First-principles data

We ran hybrid DFT (HSE06) on Na2CoAlO4 [Pc, monoclinic] and found that its calculated energy band gap is 3.37 eV.
We ran DFT (r2SCAN) on Cs5Ag5ZnAs4 [P2/m, monoclinic] and found that its calculated energy band gap is 1.83 eV.
When Li2Cu2O3 [Cmcm, orthorhombic] is calculated with DFT (r2SCAN), the calculated energy band gap is 0.00 eV.
When NaCaSb [Pnma, orthorhombic] is calculated with hybrid DFT (HSE06), the calculated energy band gap is 1.78 eV.
When KSrRhNbO6 [Fdd2, orthorhombic] is calculated with DFT (r2SCAN), the calculated energy band gap is 0.00 eV.
We ran hybrid DFT (HSE06) on Cs3Au3Bi2 [Cmcm, orthorhombic] and found that its calculated energy band gap is 1.38 eV.
We ran r2SCAN+rVV10 on Pb2ZrO5 [P2_1/c, monoclinic] and found that its calculated energy band gap is 0.68 eV.
We ran hybrid DFT (HSE06) on MgBeW2N4 [R3m, rhombohedral] and found that its calculated energy band gap is 0.35 eV.